First-principles data

PBE0-D3(BJ) predicts that gaseous Co(dmp)2 (dmp: 3-dimethylaminopropyl) (remark: a ground state's spin is unsure) has an energy of the quartet relative to the doublet of -7.1 kJ/mol.